Computed values

[PET-OMat-S (machine-learned potential)] As6In7N [R3m] (remark: without LO-TO splitting): highest-frequency Γ mode without LO–TO splitting = 473 cm^-1
[r²SCAN] Al2CoCuPt2Ta2 [P-4m2]: density ρ = 12.97 g/cm3, nearest-neighbor distance averaged over all atoms = 2.675 Å, unit-cell edge length a = 4.438 Å, ⟨d⟩ from the Ta site to its 8 NNs = 2.684 Å
[r²SCAN] AuCoS2 [R-3m]: E_form = -0.46 eV per atom
[PBEsol+DMFT] Al4Cr3Fe [P4/mmm] (remark: not the ground state): largest persistent d-electron local moment in the paramagnet = 2.915 Bohr magnetons, largest instantaneous d-shell moment m_inst = 3.280 Bohr magnetons
[B1WC] Br6CrMn2 [C2/m]: highest spin moment of any atom = 4.521 Bohr magnetons
[SevenNet-l3i5 (machine-learned potential)] cubic Mn3Ga [Fm-3m], at 1.5 GPa: atomic volume = 11.7 Å^3/atom
[GGA-PBE] Ag2In2La5Ni2 [Pbam]: E_form = -0.39 eV per atom
[HSE] Pt2PdNi3 [P3m1]: calculated band gap = 0.00 eV
[r²SCAN] Co5MoPtTa [Amm2]: net magnetic moment μ = 0.50 μB per atom
[GGA-PBEsol] N5Nb4Ta [R-3m]: E_form = -1.19 eV per atom
[r²SCAN] Ag2AlTe4Zn [Ama2]: E_form = -0.32 eV per atom
[MS-B86bl] Ca2CoBiO6 [C2/m] (remark: doubtful: it includes the strain energy of another functional's geometry): E_form = -1.65 eV per atom
[r²SCAN] Ag4AuSb2Sn [P-4m2]: atomic volume = 20.7 Å^3/atom
[GGA-PBEsol] FeNiPt2 [P4/mmm]: E_form = -0.16 eV per atom
[optB88-vdW] BiLaSbY [R3m], +2% uniaxial strain along [11-20]: density of states within about 0.2 eV of the Fermi energy = 0.143 states/eV per atom
[r²SCAN] As4Ga4In3Sb3 [R3m], at 3 GPa: atomic volume = 26.6 Å^3/atom
[HSE] MnSe4Ta2 [C2/m], spins 120° spiral: highest spin moment of any atom = 4.352 Bohr magnetons
[MS-B86bl] INZr [P4/nmm] (remark: doubtful: it includes the strain energy of another functional's geometry): E_form = -1.30 eV per atom
[BLYP+D3(BJ)] cubic O3SnSr [Pm-3m], +3% biaxial strain in the (111) plane, other dimensions held: E(ε) − E(0) = 23.69 meV/atom, avg. in-plane stress (+ = tension) = 8.348 GPa
[PBEsol+D3(BJ)] C2N2Se3 [Pnma] (remark: doubtful: it includes the strain energy of another functional's geometry): E_form = 0.55 eV per atom
[HSE] BrCu2Ga4IS6 [P1], at 3 GPa: atomic volume = 21.2 Å^3/atom
[GFN1-xTB (tight binding)] Al3InP4 [Amm2], +2% biaxial strain in the (100) plane, other dimensions held: E(ε) − E(0) = 8.716 meV/atom, avg. in-plane stress (+ = tension) = 2.942 GPa
[PBEsol+SOC] NiCu3O6 [Cmmm]: net magnetic moment μ = 0.14 μB per atom
[r²SCAN] HgInLaS3 [Cmcm], +0.5% uniaxial strain along [100]: CBM effective mass = 0.55 mₑ